## KSnSb in #186
r2SCAN+rVV10 results
formation energy: -0.40 eV per atom

## Sn2(BO3)Br in #150
DFT (PBE) results
formation energy: -1.60 eV per atom